Relaxed structures from a DFT study of the aqueous cleavage of the Si-O bond of SiF3-OSi(OH)3 (a cluster model of SiO2) by acid hydrolysis with H3O⁺; 1 further explicit water

They can include metastable forms and fragments. Learned potentials proposed many of the starting structures.

The reactants' complex (3 F, 8 H, 6 O and 2 Si atoms, charge +1, singlet), relaxed in B3LYP-D4 in a continuum of water:
19
pbc="F F F"
O 0.29 0.589 -1.547
Si 1.372 -0.082 -0.529
O 2.883 -0.198 -1.089
O 1.209 0.841 0.814
O 0.955 -1.628 -0.194
Si -0.067 -2.744 0.269
F -0.786 -3.425 -0.965
F -1.199 -2.159 1.208
F 0.675 -3.888 1.07
O -2.246 1.189 -0.525
O -1.207 1.573 1.664
H 0.243 0.292 -2.469
H 3.368 0.591 -1.378
H 1.841 0.743 1.545
H -1.436 1.008 -1.057
H -2.659 1.976 -0.919
H -1.743 1.459 0.714
H -1.241 2.508 1.939
H -0.252 1.354 1.448

The products' complex (3 F, 8 H, 6 O and 2 Si atoms, charge +1, singlet), relaxed in B3LYP-D4 in a continuum of water:
19
pbc="F F F"
O 3.321 0.238 0.375
Si 2.075 -0.135 -0.594
O 1.344 -1.56 -0.192
O 2.756 -0.158 -2.065
O 0.809 0.909 -0.471
Si -2.741 1.6 0.678
F -4.053 0.838 1.125
F -3.074 2.413 -0.641
F -2.409 2.675 1.793
O -1.017 -1.995 0.704
O -1.576 0.531 0.473
H 3.185 0.32 1.331
H 1.876 -2.373 -0.181
H 2.221 -0.359 -2.848
H -1.422 -1.071 0.672
H -1.52 -2.571 0.097
H -0.066 -1.883 0.333
H 0.947 1.844 -0.693
H -0.657 0.736 0.105

An intermediate (3 F, 8 H, 6 O and 2 Si atoms, charge +1, singlet), relaxed in B3LYP-D4 in a continuum of water:
19
pbc="F F F"
O 1.012 2.431 -0.181
Si 1.251 0.863 0.158
O 2.256 0.898 1.428
O 1.875 0.024 -1.127
O -0.115 0.057 0.46
Si -1.617 -0.499 0.611
F -1.924 -1.614 1.726
F -2.886 0.217 -0.063
F -1.509 -1.634 -0.621
O -1.87 0.842 2.01
O 0.561 -1.845 -2.23
H 0.463 2.688 -0.937
H 2.569 0.073 1.827
H 2.721 0.284 -1.527
H 0.33 -1.622 -3.154
H -0.283 -1.857 -1.697
H -2.753 0.919 2.417
H 1.145 -1.082 -1.841
H -1.225 0.856 2.74

An intermediate (3 F, 8 H, 6 O and 2 Si atoms, charge +1, singlet), relaxed in B3LYP-D4 in a continuum of water:
19
pbc="F F F"
O 2.061 -1.776 -0.695
Si 1.248 -0.416 -0.993
O 1.62 0.791 0.057
O 1.372 -0.028 -2.553
O -0.413 -0.546 -0.774
Si -1.506 -1.157 0.835
F -2.347 -1.711 2.121
F -2.225 -2.094 -0.246
F -0.06 -1.601 1.376
O -0.256 2.406 0.821
O -1.937 0.43 0.947
H 2.176 -2.105 0.21
H 2.533 0.95 0.351
H 2.217 -0.06 -3.027
H -1.002 1.712 0.857
H 0.569 1.894 0.517
H -0.481 3.067 0.137
H -0.961 -0.382 -1.564
H -2.608 0.627 1.624
